Simulation summary

With r²SCAN+D3(BJ), we obtain for C$_{3}$H$_{3}$BrN$_{2}$O$_{3}$ in P2$_{1}$/m, monoclinic (at 4 GPa) a calculated direct band gap of 2.963 eV.

With HISS, we obtain for PbBi2O4 in C2/m a calculated direct band gap of 2.654 eV and a directional harmonic mean hole mass ⟨1/m$_{h}$*⟩⁻¹ of 0.716 mₑ.

Calculations on Zr$_{4}$Rh$_{4}$SbAs$_{3}$ in P$\bar{4}$3m, cubic (-2.25% axial strain along [001] at fixed cross-section) with hybrid DFT (HSE06) yield a calculated direct band gap of 1.709 eV, a directional harmonic mean hole mass ⟨1/m$_{h}$*⟩⁻¹ of 0.338 mₑ, an energy difference ΔE with respect to the unstrained lattice of 7.870 meV per atom and a uniaxial normal stress (compression negative) of -5.823 GPa.

With DFT (r2SCAN), we obtain for Ga2Al2NAs3 in P-4m2 (+2.25% biaxial strain in the (001) plane) a calculated direct band gap of 0.990 eV.

Calculations on SeBr$_{3}$ in Cm, monoclinic (at 2 GPa) with sX-LDA yield a calculated direct band gap of 2.015 eV.

Calculations on Ca3In2O6 in I4/mmm (at 12 GPa) with AM05 yield a calculated direct band gap of 2.054 eV.

With hybrid DFT (HSE06), we obtain for CaMgPb$_{2}$P$_{4}$ in I$\bar{4}$, tetragonal a calculated direct band gap of 1.161 eV and a directional harmonic mean hole mass ⟨1/m$_{h}$*⟩⁻¹ of 0.338 mₑ.

Calculations on In$_{2}$Se$_{5}$ in Cc, monoclinic (-2% strain applied along the [100] axis) with HSE06+D3(BJ) yield a calculated direct band gap of 2.084 eV.

With hybrid DFT (HSE06), we obtain for ZnPbHg$_{6}$Te$_{8}$ in Pm, monoclinic (remark: doubtful) a calculated direct band gap of 0.713 eV.

With DSH, we obtain for CaSb$_{2}$O$_{4}$ in I4/mmm, tetragonal a calculated direct band gap of 2.632 eV.

Calculations on ZnO in P3m1, trigonal (+1.2% strain applied along the [11$\bar{2}$0] axis) with hybrid DFT (HSE06) yield a calculated direct band gap of 2.392 eV and an optical transition energy (median) of 10.11 eV. Measurements on unstrained ZnO (wurtzite, P63mc) find a band gap of 3.37 eV.

With r²SCANh, we obtain for KZnAs in P6$_{3}$/mmc, hexagonal (lattice fixed to that of RbZnAs) a calculated direct band gap of 0.944 eV.

Calculations on thortveitite-type In$_{2}$Ge$_{2}$O$_{7}$ in C2/m, monoclinic with DFT (PBEsol) yield a calculated direct band gap of 1.986 eV. In experiments on In2Ge2O7 (C2/m), the band gap is 4.43 eV.

With hybrid DFT (HSE06), we obtain for Cs$_{2}$LiRhF$_{6}$ in Fm$\bar{3}$m, cubic a calculated direct band gap of 4.371 eV and an optical transition energy (median) of 14.75 eV.

With evGW0@PBEsol, we obtain for Ca$_{2}$ZrTiO$_{6}$ in P4/mmm, tetragonal a calculated direct band gap of 4.490 eV and an optical transition energy (median) of 9.588 eV.

With TPSS, we obtain for HfOS in P2$_{1}$3, cubic (+1.5% strain applied along the [001] axis) a calculated direct band gap of 3.617 eV.

With HSE06+D3(BJ), we obtain for C$_{2}$H$_{6}$Hg$_{2}$O$_{6}$S$_{2}$ in C2/c, monoclinic (at 6 GPa) a calculated direct band gap of 4.158 eV and a directional harmonic mean hole mass ⟨1/m$_{h}$*⟩⁻¹ of 1.627 mₑ.

With hybrid DFT (HSE06), we obtain for MgZn$_{3}$Se$_{2}$Te$_{2}$ in Pmm2, orthorhombic a calculated direct band gap of 2.196 eV.

With hybrid DFT (HSE06), we obtain for Mg$_{2}$Zn$_{3}$Se$_{5}$ in Imm2, orthorhombic (lattice fixed to that of Mg$_{2}$Zn$_{3}$S$_{5}$) a calculated direct band gap of 3.472 eV.

Calculations on Sn$_{4}$Se$_{3}$SC$_{4}$N$_{4}$F$_{4}$ in Pm, monoclinic with DFT (LDA) yield a calculated direct band gap of 2.652 eV.

Calculations on NaHSe in P21/m (+1.5% shear strain between [001] and [010]) with DFT (PBEsol) yield a calculated direct band gap of 2.337 eV.

With mTASK, we obtain for Mg3Hg2Te5 in I-4m2 a calculated direct band gap of 1.525 eV.

Calculations on Ca2Cu2ZnO2S2 in I4/mmm with WC yield a calculated direct band gap of 1.349 eV.

With hybrid DFT (HSE06), we obtain for Mg$_{3}$Nb$_{6}$O$_{11}$ in P$\bar{3}$m1, trigonal (+1.5% biaxial (10$\bar{1}$0) strain at constant perpendicular cell length) a calculated direct band gap of 1.695 eV, an energy difference ΔE with respect to the unstrained lattice of 6.994 meV per atom and an average in-plane stress (tensile positive) of 6.648 GPa.